Computed values

With r2SCAN, we obtain for the Au_Ni defect in hexagonal La3NiAlS7 (P63) (substitution level 1/4) (remark: not the ground state) a total magnetic moment per cell of 5 Bohr magnetons and a largest on-site spin moment of 1.418 Bohr magnetons. With PBEsol, we obtain for the Si_Sb defect in monoclinic In3SbS6 (P21/m) (substitution level 1/4) a total magnetic moment per cell of 1 Bohr magnetons. Calculations on the S_Cu[0] defect in trigonal FrCu3S2 (P-3m1) (36-atom supercell) with HSE06 (remark: doubtful) yield a total magnetic moment per cell of 1 Bohr magnetons. With WC, we obtain for Rb substituting for Ba in Ba2LaRuO6 (R-3) (1 in 6) (remark: not the ground state) a total magnetic moment per cell of 8 Bohr magnetons and a largest on-site spin moment of 1.761 Bohr magnetons. Calculations on the V_Ir[0] defect in tetragonal FeIrO4 (I41md) (24-atom supercell) with HSE06 (remark: doubtful: a label or description may not fit the structure that was computed) yield a total magnetic moment per cell of 1 Bohr magnetons and a largest on-site spin moment of 2.745 Bohr magnetons. With r2SCAN, we obtain for a neutral La-on-Na antisite (site 2 of 2) in KNa2LaCl6 (R3) (30-atom cell) (remark: doubtful) a total magnetic moment per cell of 0.000 Bohr magnetons and a largest on-site spin moment of 0.257 Bohr magnetons. With r²SCAN+rVV10, we obtain for a neutral H interstitial in MnWO4 (Cmcm) (36-atom cell) (remark: not the ground state) a total magnetic moment per cell of 29 Bohr magnetons and a largest on-site spin moment of 4.358 Bohr magnetons. Calculations on the V_As[0] defect (site 3 of 5) in monoclinic Ga2Al6As5Sb3 (Cm) (32-atom supercell) with r²SCAN+D4 (remark: doubtful) yield a total magnetic moment per cell of 0.333 Bohr magnetons and a largest on-site spin moment of 0.064 Bohr magnetons. Calculations on the Cu_i[0] defect in tetragonal Sr4PbO5 (I4) (30-atom supercell) with AM05 yield a total magnetic moment per cell of 1.001 Bohr magnetons and a largest on-site spin moment of 0.351 Bohr magnetons. Calculations on F substituting for O (next to 1 Ga and 2 Ta) in GaTaO4 (Cmmm) (1 in 16) with r2SCAN yield a total magnetic moment per cell of 1 Bohr magnetons and a largest on-site spin moment of 0.195 Bohr magnetons. With r²SCAN-L, we obtain for the V_Zn[0] defect (site 3 of 7) in monoclinic Zn7S5Te2 (Cm) (28-atom supercell) (remark: doubtful: the moment doesn't fit the electron count, so bands are partly filled on this k-mesh) a total magnetic moment per cell of 1.206 Bohr magnetons and a largest on-site spin moment of 0.258 Bohr magnetons. With PBEsol, we obtain for the Mo_Ag defect in chalcopyrite silver indium ditelluride (25% Mo doping) (remark: doubtful) a total magnetic moment per cell of 0.210 Bohr magnetons and a largest on-site spin moment of 0.126 Bohr magnetons.